DFT results

Within r2SCAN+rVV10, rhombohedral platinum indium selenide PtIn17Se27 (R3) is found to have a ρ_calc of 6.08 g/cm3, a ΔE vs. competing phases of 18 meV atom⁻¹, a cohesive energy per atom of 3.40 eV atom⁻¹ and a DOS at the Fermi level of 0.13 per eV per atom. Within r2SCAN+rVV10, CBrF3 (P21/c) is found to have a ρ_calc of 2.95 g/cm3, a ΔE vs. competing phases of 86 meV atom⁻¹ and a cohesive energy per atom of 3.81 eV atom⁻¹. Within DFT (r2SCAN), orthorhombic scandium magnesium cobalt boride ScMgCo4B4 (Pmmn) (spin polarization neglected) is found to have a ρ_calc of 5.87 g/cm3, a cohesive energy per atom of 5.30 eV atom⁻¹ and a DOS at the Fermi level of 0.416 per eV per atom. Within DFT (r2SCAN), cubic perovskite PTO is found to have a ρ_calc of 8.26 g/cm3 and a cohesive energy per atom of 5.72 eV atom⁻¹. Experimentally, PbTiO3 (P4mm) has a density of 7.9 g/cm³ (single crystal). Within DFT (r2SCAN), rhombohedral lutetium bismuth oxide LuBi3O6 (R-3) is found to have a ρ_calc of 8.83 g/cm3, a ΔE vs. competing phases of 67 meV atom⁻¹ and a cohesive energy per atom of 4.68 eV atom⁻¹. Within DFT (r2SCAN), rhombohedral zirconium aluminum carbide Zr2Al4C5 (R-3m) is found to have a ρ_calc of 4.40 g/cm3, a cohesive energy per atom of 6.31 eV atom⁻¹ and a DOS at the Fermi level of 0.173 per eV per atom. rhombohedral Ge3Te4 (R-3m) was studied in r2SCAN+rVV10, where its ρ_calc equals 6.35 g/cm3, its ΔE vs. competing phases equals 30 meV atom⁻¹ and its DOS at the Fermi level equals 0.59 per eV per atom. trigonal GeSiO4 (P3121) was studied in r2SCAN+rVV10, where its ρ_calc equals 3.59 g/cm3, its ΔE vs. competing phases equals 62 meV atom⁻¹ and its cohesive energy per atom equals 5.80 eV atom⁻¹. hexagonal sodium beryllium antimonide NaBeSb (P63/mmc) was studied in DFT (r2SCAN), where its ρ_calc equals 3.68 g/cm3, its ΔE vs. competing phases equals 3 meV atom⁻¹ and its cohesive energy per atom equals 2.78 eV atom⁻¹. Measurements on it find a density of 3.71 g/cm³ (Ni2In type, directly measured density). tetragonal hafnium niobium germanide HfNbGe (I4/mmm) was studied in DFT-PBEsol, where its ρ_calc equals 10.69 g/cm3, its ΔE vs. competing phases equals 6 meV atom⁻¹ and its DOS at the Fermi level equals 0.47 per eV per atom. Mn3Al2Ge (C2/m) was studied in DFT (r2SCAN), where its ρ_calc equals 5.82 g/cm3, its ΔE vs. competing phases equals 21 meV atom⁻¹, its cohesive energy per atom equals 3.70 eV atom⁻¹ and its DOS at the Fermi level equals 0.41 per eV per atom. orthorhombic scandium hafnium antimonide ScHf2Sb (Cmcm) was studied in DFT (r2SCAN), where its ρ_calc equals 9.47 g/cm3, its ΔE vs. competing phases equals -34 meV atom⁻¹, its cohesive energy per atom equals 5.43 eV atom⁻¹ and its DOS at the Fermi level equals 0.76 per eV per atom. Within r2SCAN+rVV10, rhombohedral zirconium oxide Zr3O2 (R-3c) is found to have a ρ_calc of 7.12 g/cm3, a ΔE vs. competing phases of 60 meV atom⁻¹, a cohesive energy per atom of 7.08 eV atom⁻¹ and a DOS at the Fermi level of 0.16 per eV per atom. Within DFT (r2SCAN), orthorhombic HfTiRe intermetallic (Imma) is found to have a ρ_calc of 12.99 g/cm3, a ΔE vs. competing phases of -32 meV atom⁻¹, a cohesive energy per atom of 6.57 eV atom⁻¹ and a DOS at the Fermi level of 1.03 per eV per atom. thiospinel CuTi2S4 (Fd-3m) was studied in r2SCAN+rVV10, where its ρ_calc equals 3.88 g/cm3, its ΔE vs. competing phases equals -25 meV atom⁻¹, its cohesive energy per atom equals 5.13 eV atom⁻¹ and its DOS at the Fermi level equals 0.46 per eV per atom. Within DFT (r2SCAN), Pr3CuSi2 (Pnma) is found to have a ρ_calc of 5.94 g/cm3, a ΔE vs. competing phases of -12 meV atom⁻¹ and a DOS at the Fermi level of 0.43 per eV per atom.